Relaxed structures from a DFT study of Mn on Ga's site at the Ga core of the Frank partial of vacancy type in GaAs (F-43m)

They can include metastable forms and reference structures, such as a clean host or a free molecule. Learned potentials proposed many of the starting structures, and made any amorphous part.

The defect in the dipole's cell (As308Ga307Mn, net moment 4 μB), relaxed in r2SCAN:
616
Lattice="21.3215 -21.2769 -1.8854 20.0624 21.2769 1.9412 0 0 16.0337" pbc="T T T"
As 23.964 -11.879 0.049
Ga 26.282 -11.049 0.027
As 26.279 -8.592 0.03
Ga 28.525 -7.629 0.001
As 33.076 -7.448 0.039
Ga 7.864 -6.638 0.043
Ga 35.286 -6.228 0.04
As 28.473 -5.223 0.006
Ga 24.004 -4.545 0.039
As 7.915 -4.169 0.032
Ga 10.277 -3.614 -0.031
Ga 3.35 -2.957 0.031
Ga 37.614 -2.869 0.04
As 24.114 -2.111 0.04
Ga 29.572 -1.717 0.048
Ga 26.381 -1.225 0.018
As 3.495 -0.472 0.042
As 37.699 -0.359 0.05
As 19.102 -18.344 0.09
Ga 21.486 -17.583 0.093
As 21.58 -15.119 0.072
Ga 23.936 -14.342 0.059
Ga 16.947 -14.093 0.077
As 17 -11.628 0.07
Ga 19.346 -10.946 0.065
Ga 12.429 -10.398 0.078
As 19.376 -8.496 0.063
As 12.444 -7.943 0.09
Ga 21.698 -7.754 0.052
Ga 14.813 -7.386 0.06
As 21.704 -5.309 0.053
As 14.847 -4.955 0.062
Ga 17.192 -4.324 0.068
Ga 30.537 -3.945 0.055
As 35.28 -3.735 0.07
As 17.251 -1.906 0.092
Ga 19.567 -1.17 0.07
Ga 12.704 -0.593 0.096
Ga 14.958 2.121 0.219
As 12.603 1.739 0.872
Ga 9.471 7.568 1.787
As 7.359 6.182 1.938
As 14.092 7.661 1.924
As 9.534 10.025 1.875
Ga 11.685 11.34 1.911
Ga 27.455 -14.296 2.034
As 27.467 -11.796 2.039
Ga 29.678 -10.636 2.013
As 29.737 -8.182 2.029
Ga 25.143 -7.774 2.039
Ga 31.851 -6.808 2.04
As 25.137 -5.323 2.042
Ga 27.395 -4.403 2.022
As 31.866 -4.335 2.038
As 4.505 -3.835 2.032
Ga 6.892 -3.165 2.034
Mn 33.973 -2.832 2.049
As 27.73 -1.972 2.028
Ga 23.007 -1.249 2.049
As 7.173 -0.652 2.023
As 34.068 -0.217 2.038
Ga 4.81 0.316 2.021
Ga 31.917 1.046 2.027
As 22.998 1.178 2.044
Ga 25.307 1.951 2.029
As 4.967 2.818 2.01
As 32.152 3.52 2.018
Ga 7.373 3.606 2.018
Ga 34.546 4.045 2.022
As 25.309 4.359 2.021
As 18.541 4.525 2.045
Ga 27.656 4.923 2.017
Ga 20.829 5.305 2.026
As 34.653 6.532 2.012
As 27.728 7.359 2.003
As 20.847 7.743 1.993
Ga 30.105 7.869 2.006
Ga 23.162 8.481 1.995
Ga 16.339 8.589 1.964
As 30.123 10.327 1.998
As 23.188 10.924 1.982
As 16.307 11.028 1.951
Ga 25.527 11.605 1.988
Ga 18.612 11.872 1.964
As 25.562 14.053 1.978
As 18.634 14.325 1.956
Ga 20.973 15.106 1.966
As 21.043 17.565 1.96
As 22.677 -18.409 2.101
Ga 17.942 -17.48 2.093
As 25.115 -15.151 2.067
As 18.065 -15.002 2.08
Ga 20.424 -14.275 2.077
As 20.477 -11.812 2.068
As 13.546 -11.328 2.071
Ga 22.812 -11.047 2.056
Ga 15.899 -10.712 2.074
As 22.835 -8.589 2.054
As 15.921 -8.261 2.075
As 8.958 -7.563 2.055
Ga 18.268 -7.62 2.068
Ga 11.307 -6.959 2.064
As 18.293 -5.183 2.073
As 11.324 -4.475 2.071
Ga 20.607 -4.452 2.061
Ga 13.733 -4.111 2.068
As 20.697 -2.017 2.064
As 13.71 -1.717 2.077
Ga 16.087 -1.071 2.083
Ga 38.942 0.446 2.051
As 16.26 1.321 2.095
Ga 18.528 2.096 2.063
Ga 13.993 5.266 2.128
As 11.57 4.747 2.537
As 12.747 1.501 3.388
As 10.85 6.883 3.663
Ga 12.895 8.285 3.906
As 12.893 10.719 3.923
As 15.142 14.259 3.943
As 17.491 17.607 3.948
As 19.965 20.875 3.948
Ga 26.269 -11.048 4.045
As 26.27 -8.59 4.048
As 12.446 -7.932 4.045
Ga 28.5 -7.595 4.029
As 33.081 -7.461 4.034
As 28.458 -5.199 4.048
Ga 30.533 -3.941 4.019
As 35.282 -3.737 4.031
Ga 3.35 -2.96 4.028
Ga 29.568 -1.714 3.997
Ga 26.383 -1.231 4.045
As 3.501 -0.476 4
Ga 1.158 0.393 3.994
As 30.556 0.492 4.023
Ga 35.358 0.557 4.017
As 26.412 1.149 4.043
Ga 21.868 2.018 4.049
Ga 15.043 2.117 4.03
As 8.554 2.614 4.046
As 35.626 3.078 4.038
Ga 3.745 3.648 3.995
As 28.743 4.112 4.041
As 21.919 4.452 4.036
Ga 31.127 4.495 4.04
Ga 24.227 5.191 4.04
Ga 17.435 5.35 4.047
As 31.21 6.951 4.02
Ga 33.576 7.489 4.019
As 24.275 7.622 4
As 17.44 7.781 3.987
Ga 26.615 8.275 3.986
Ga 19.737 8.59 3.998
As 26.643 10.71 3.986
As 19.748 11.037 3.975
Ga 29.016 11.254 4
Ga 15.133 11.788 3.952
Ga 22.074 11.799 3.983
As 22.118 14.255 3.972
Ga 24.471 14.97 3.983
Ga 17.458 15.14 3.956
Ga 19.858 18.397 3.957
As 19.106 -18.345 4.1
Ga 21.491 -17.586 4.106
As 21.578 -15.122 4.085
Ga 23.933 -14.346 4.075
Ga 16.944 -14.104 4.083
As 23.956 -11.882 4.063
As 16.999 -11.638 4.076
Ga 19.345 -10.95 4.073
Ga 12.436 -10.387 4.06
As 19.376 -8.499 4.071
Ga 21.699 -7.758 4.06
Ga 14.812 -7.367 4.085
Ga 7.857 -6.634 4.059
Ga 35.288 -6.231 4.068
As 21.706 -5.312 4.063
As 14.838 -4.93 4.095
Ga 24.007 -4.548 4.05
Ga 17.189 -4.321 4.078
As 7.9 -4.161 4.063
Ga 37.614 -2.869 4.078
As 24.115 -2.114 4.055
As 17.251 -1.902 4.069
Ga 19.566 -1.164 4.057
Ga 12.71 -0.785 4.136
As 37.698 -0.359 4.051
Ga 8.246 0.112 4.148
As 19.568 1.265 4.093
As 15.172 4.511 4.089
Ga 10.268 -3.639 4.177
Ga 11.027 3.093 4.252
As 10.354 -1.221 4.816
Ga 28.633 1.815 4.795
Ga 9.556 7.327 5.787
As 9.599 9.874 5.83
As 7.346 6.145 5.901
As 13.994 7.531 5.94
Ga 11.685 11.32 5.926
Ga 27.491 -14.314 6.048
As 27.486 -11.808 6.036
Ga 29.714 -10.671 5.955
As 29.771 -8.194 6.002
Ga 31.89 -6.784 6.028
As 31.885 -4.263 6.031
As 4.469 -3.849 6.041
Ga 34.113 -2.972 6.032
As 27.752 -1.962 6.044
As 34.144 -0.338 6.034
Ga 4.664 0.337 6.03
Ga 38.952 0.448 6.048
Ga 31.953 0.861 6.03
Ga 25.234 1.91 6.036
As 4.95 2.82 5.999
As 32.158 3.412 6.024
Ga 7.373 3.599 6.018
Ga 34.529 4.033 6.037
As 25.347 4.34 6.027
Ga 27.678 5.056 6.021
Ga 20.813 5.294 6.041
As 34.647 6.52 6.028
As 27.713 7.455 6.01
As 20.859 7.735 5.998
Ga 30.108 7.89 6.017
Ga 16.252 8.522 5.981
Ga 23.171 8.482 6.002
As 30.131 10.342 6.008
As 23.189 10.923 5.989
As 16.282 10.982 5.961
Ga 25.533 11.586 5.995
Ga 18.591 11.849 5.975
As 25.561 14.039 5.99
As 18.624 14.31 5.962
Ga 20.966 15.098 5.972
As 21.041 17.56 5.961
As 22.69 -18.407 6.114
Ga 17.935 -17.492 6.1
As 25.134 -15.15 6.075
As 18.057 -15.011 6.09
Ga 20.416 -14.279 6.086
As 20.472 -11.815 6.078
As 13.534 -11.31 6.079
Ga 22.806 -11.047 6.068
Ga 15.896 -10.728 6.08
As 22.831 -8.589 6.066
As 15.921 -8.282 6.077
Ga 25.139 -7.77 6.053
As 8.971 -7.57 6.061
Ga 18.265 -7.626 6.076
Ga 11.356 -7.088 6.077
As 25.133 -5.319 6.06
As 18.288 -5.191 6.079
As 11.41 -4.66 6.084
Ga 20.601 -4.459 6.067
Ga 27.386 -4.387 6.054
Ga 13.745 -4.008 6.101
Ga 6.834 -3.166 6.064
As 20.667 -2.026 6.069
As 13.858 -1.564 6.143
Ga 22.981 -1.26 6.055
Ga 16.208 -1.029 6.089
As 6.924 -0.636 6.084
As 22.953 1.167 6.05
As 16.06 1.374 6.136
Ga 18.394 2.111 6.08
As 18.512 4.536 6.07
Ga 13.896 5.081 6.075
As 12.108 3.437 6.385
As 10.384 -1.185 7.343
Ga 28.626 1.821 7.268
As 10.703 6.862 7.844
Ga 12.827 8.204 7.937
As 12.875 10.667 7.935
Ga 26.285 -11.045 8.044
As 26.287 -8.587 8.049
Ga 28.536 -7.622 8.021
As 33.069 -7.449 8.045
As 28.506 -5.213 8.037
As 7.915 -4.168 8.048
Ga 30.558 -3.898 8.041
Ga 10.278 -3.614 7.985
Ga 3.355 -2.957 8.048
Ga 29.548 -1.702 8.044
Ga 26.372 -1.228 8.035
Ga 8.333 0.208 7.964
Ga 1.157 0.396 8.033
As 30.547 0.492 8.032
As 26.41 1.152 8.032
As 8.585 2.822 8.046
As 35.617 3.045 8.037
Ga 3.766 3.65 8.005
As 28.741 4.118 8.009
As 21.927 4.45 8.04
Ga 31.131 4.476 8.014
Ga 24.231 5.19 8.014
As 31.211 6.938 8.017
Ga 33.57 7.5 8.025
As 24.272 7.62 8.012
As 17.449 7.78 7.981
Ga 26.612 8.271 8.031
Ga 19.743 8.586 7.992
As 26.639 10.705 8.011
As 19.749 11.032 7.98
Ga 29.01 11.251 8.011
Ga 15.116 11.758 7.961
Ga 22.074 11.794 7.989
As 15.144 14.235 7.953
As 22.11 14.247 7.979
Ga 24.459 14.959 7.987
Ga 17.462 15.129 7.966
As 17.515 17.6 7.959
Ga 19.881 18.4 7.969
As 19.992 20.879 7.956
As 19.105 -18.344 8.107
Ga 21.49 -17.582 8.11
As 21.58 -15.119 8.089
Ga 23.936 -14.341 8.076
Ga 16.944 -14.102 8.094
As 23.966 -11.877 8.067
As 16.997 -11.636 8.087
Ga 19.343 -10.95 8.082
Ga 12.428 -10.398 8.094
As 19.373 -8.499 8.081
As 12.443 -7.943 8.107
Ga 21.695 -7.757 8.071
Ga 14.812 -7.387 8.076
Ga 7.864 -6.637 8.06
Ga 35.281 -6.259 8.066
As 21.699 -5.311 8.073
As 14.845 -4.955 8.078
Ga 23.998 -4.545 8.062
Ga 17.19 -4.325 8.085
As 35.281 -3.736 8.073
Ga 37.642 -2.854 8.07
As 24.106 -2.112 8.058
As 17.249 -1.906 8.108
Ga 19.565 -1.171 8.086
Ga 12.705 -0.593 8.113
As 3.496 -0.471 8.059
As 37.712 -0.356 8.063
Ga 35.361 0.51 8.051
As 19.573 1.259 8.054
Ga 21.871 2.016 8.054
As 15.113 4.526 8.118
Ga 17.391 5.351 8.079
Ga 14.958 2.121 8.235
Ga 10.727 4.357 8.161
As 12.604 1.738 8.889
Ga 9.471 7.569 9.804
As 14.093 7.659 9.941
As 9.532 10.027 9.891
Ga 11.684 11.336 9.928
Ga 29.686 -10.626 10.03
As 29.758 -8.164 10.046
Ga 27.405 -4.394 10.039
As 4.509 -3.835 10.049
As 27.732 -1.964 10.044
As 7.173 -0.651 10.04
Ga 4.811 0.317 10.038
Ga 31.886 0.985 10.044
Ga 25.305 1.951 10.046
As 4.968 2.818 10.027
As 32.159 3.472 10.036
Ga 7.374 3.607 10.035
Ga 34.544 4.029 10.04
As 25.307 4.358 10.038
Ga 27.654 4.923 10.034
Ga 20.829 5.304 10.042
As 7.359 6.183 9.955
As 34.649 6.519 10.029
As 27.727 7.358 10.02
As 20.848 7.742 10.009
Ga 30.105 7.864 10.023
Ga 23.162 8.48 10.012
Ga 16.342 8.583 9.981
As 30.123 10.323 10.015
As 23.188 10.923 9.998
As 16.311 11.021 9.969
Ga 25.528 11.605 10.004
Ga 18.616 11.867 9.982
As 25.563 14.052 9.994
As 18.639 14.321 9.972
Ga 20.978 15.105 9.983
As 21.05 17.564 9.977
As 22.679 -18.408 10.119
Ga 17.937 -17.493 10.112
As 25.116 -15.149 10.083
As 18.061 -15.012 10.098
Ga 20.421 -14.279 10.095
Ga 27.457 -14.292 10.051
As 20.476 -11.815 10.085
As 27.472 -11.79 10.056
As 13.544 -11.331 10.087
Ga 22.812 -11.048 10.073
Ga 15.897 -10.714 10.09
As 22.836 -8.589 10.07
As 15.919 -8.263 10.092
Ga 25.146 -7.772 10.055
As 8.957 -7.563 10.071
Ga 18.266 -7.621 10.085
Ga 11.307 -6.958 10.081
Ga 31.892 -6.789 10.056
As 25.145 -5.32 10.058
As 18.289 -5.184 10.09
As 11.323 -4.475 10.087
Ga 20.602 -4.452 10.077
As 31.884 -4.269 10.055
Ga 13.733 -4.111 10.084
Ga 6.896 -3.165 10.051
Ga 34.064 -2.934 10.063
As 20.692 -2.017 10.081
As 13.71 -1.717 10.093
Ga 23 -1.247 10.065
Ga 16.087 -1.071 10.1
As 34.076 -0.306 10.056
Ga 38.948 0.451 10.068
As 22.995 1.179 10.061
As 16.26 1.32 10.112
Ga 18.528 2.095 10.08
As 18.541 4.524 10.06
Ga 13.994 5.264 10.145
As 11.57 4.746 10.554
As 12.748 1.5 11.405
As 10.85 6.883 11.68
Ga 12.896 8.282 11.923
As 12.892 10.717 11.94
Ga 28.511 -7.589 12.043
As 28.492 -5.19 12.05
Ga 3.356 -2.96 12.044
Ga 29.548 -1.702 12.033
As 3.501 -0.476 12.017
Ga 1.159 0.395 12.014
Ga 15.043 2.115 12.047
As 35.618 3.048 12.049
Ga 3.747 3.65 12.013
As 31.211 6.937 12.032
Ga 33.574 7.486 12.034
As 24.274 7.621 12.017
As 17.442 7.777 12.004
Ga 26.614 8.274 12.003
Ga 19.738 8.586 12.015
As 26.642 10.709 12.002
As 19.751 11.033 11.992
Ga 29.015 11.254 12.015
Ga 15.136 11.773 11.969
Ga 22.077 11.797 12
As 15.15 14.247 11.96
As 22.122 14.253 11.989
Ga 24.474 14.969 12
Ga 17.469 15.13 11.973
As 17.505 17.599 11.965
Ga 19.873 18.398 11.974
As 19.969 20.876 11.965
As 19.107 -18.344 12.12
Ga 21.491 -17.586 12.124
As 21.579 -15.121 12.102
Ga 23.934 -14.344 12.091
Ga 16.944 -14.104 12.099
As 23.959 -11.879 12.08
As 16.999 -11.638 12.091
Ga 26.272 -11.044 12.061
Ga 19.345 -10.949 12.089
Ga 12.435 -10.387 12.076
As 26.278 -8.584 12.062
As 19.376 -8.499 12.086
As 12.446 -7.932 12.062
Ga 21.698 -7.757 12.075
As 33.074 -7.463 12.062
Ga 14.811 -7.367 12.102
Ga 7.857 -6.634 12.076
Ga 35.283 -6.261 12.075
As 21.704 -5.311 12.077
As 14.836 -4.93 12.112
Ga 24.003 -4.547 12.061
Ga 17.187 -4.321 12.095
As 7.901 -4.161 12.081
Ga 30.557 -3.897 12.066
As 35.281 -3.737 12.058
Ga 37.641 -2.853 12.081
As 24.11 -2.114 12.07
As 17.249 -1.902 12.087
Ga 19.564 -1.164 12.076
Ga 26.378 -1.233 12.062
As 37.711 -0.354 12.072
As 30.547 0.491 12.055
Ga 35.36 0.512 12.063
As 26.408 1.148 12.059
As 19.567 1.266 12.11
Ga 21.867 2.019 12.066
As 8.554 2.614 12.063
As 28.742 4.113 12.057
As 15.172 4.509 12.106
As 21.919 4.452 12.054
Ga 31.13 4.476 12.054
Ga 24.226 5.191 12.057
Ga 17.436 5.346 12.064
Ga 10.268 -3.639 12.194
Ga 12.71 -0.785 12.153
Ga 8.246 0.112 12.165
Ga 11.027 3.092 12.268
As 10.354 -1.221 12.833
Ga 28.625 1.821 12.814
Ga 9.556 7.326 13.803
As 9.598 9.874 13.849
As 7.346 6.145 13.917
Ga 11.684 11.313 13.942
Ga 29.714 -10.672 13.974
As 29.771 -8.195 14.019
Ga 27.389 -4.386 14.049
Ga 4.664 0.337 14.048
As 4.951 2.82 14.017
As 32.158 3.412 14.047
Ga 7.373 3.599 14.035
Ga 34.529 4.033 14.047
As 25.347 4.34 14.043
Ga 27.678 5.056 14.04
As 34.647 6.52 14.04
As 13.995 7.529 13.957
As 27.713 7.455 14.027
As 20.86 7.735 14.016
Ga 30.107 7.89 14.027
Ga 16.254 8.516 13.997
Ga 23.172 8.481 14.019
As 30.13 10.342 14.022
As 23.19 10.922 14.007
As 16.286 10.975 13.977
Ga 25.534 11.586 14.013
Ga 18.594 11.845 13.991
As 25.562 14.039 14.007
As 18.629 14.305 13.98
Ga 20.97 15.096 13.988
As 21.048 17.559 13.977
As 22.689 -18.408 14.132
Ga 17.94 -17.478 14.118
As 25.134 -15.15 14.092
As 18.062 -15 14.107
Ga 20.42 -14.273 14.103
Ga 27.491 -14.314 14.064
As 20.475 -11.81 14.094
As 27.486 -11.808 14.052
As 13.535 -11.307 14.094
Ga 22.809 -11.044 14.083
Ga 15.897 -10.725 14.096
As 22.833 -8.586 14.08
As 15.922 -8.28 14.093
Ga 25.141 -7.768 14.065
As 8.972 -7.57 14.078
Ga 18.266 -7.625 14.092
Ga 11.357 -7.088 14.094
Ga 31.89 -6.786 14.064
As 25.135 -5.317 14.065
As 18.288 -5.19 14.095
As 11.41 -4.661 14.102
Ga 20.602 -4.458 14.082
As 31.885 -4.266 14.073
Ga 13.745 -4.007 14.119
As 4.469 -3.849 14.059
Ga 6.834 -3.166 14.082
Ga 34.113 -2.973 14.092
As 20.667 -2.025 14.087
As 27.754 -1.962 14.06
Ga 22.982 -1.259 14.073
Ga 16.207 -1.029 14.107
As 6.924 -0.636 14.101
As 34.144 -0.338 14.078
Ga 38.952 0.448 14.086
Ga 31.953 0.862 14.059
As 22.952 1.167 14.068
Ga 25.233 1.91 14.054
Ga 18.393 2.111 14.099
As 18.512 4.536 14.089
Ga 13.896 5.079 14.092
Ga 20.813 5.293 14.059
As 13.858 -1.564 14.161
As 16.06 1.374 14.154
As 12.107 3.436 14.402
Ga 28.635 1.817 15.287
As 10.383 -1.185 15.36
As 10.703 6.862 15.86
Ga 8.333 0.208 15.981
As 26.414 1.155 16.048
As 35.626 3.076 16.048
Ga 3.765 3.65 16.022
As 28.742 4.117 16.026
Ga 31.128 4.497 16.027
Ga 24.232 5.19 16.031
As 31.21 6.953 16.029
Ga 33.573 7.504 16.04
As 24.273 7.62 16.029
As 17.449 7.781 16
Ga 12.827 8.203 15.954
Ga 26.613 8.272 16.048
Ga 19.743 8.586 16.009
As 12.875 10.667 15.951
As 26.639 10.706 16.028
As 19.749 11.032 15.999
Ga 29.01 11.251 16.026
Ga 15.116 11.758 15.971
Ga 22.074 11.794 16.007
As 15.144 14.235 15.967
As 22.111 14.247 15.998
Ga 24.459 14.959 16.004
Ga 17.462 15.13 15.978
As 17.515 17.601 15.97
Ga 19.88 18.401 15.978
As 19.992 20.879 15.974
Ga 1.156 0.395 16.053
As 30.555 0.492 16.064
Ga 35.359 0.555 16.095
As 19.574 1.26 16.072
Ga 21.872 2.016 16.073
As 8.585 2.822 16.063
As 21.927 4.45 16.058
As 15.113 4.526 16.136
Ga 17.39 5.352 16.097
Ga 10.727 4.356 16.178
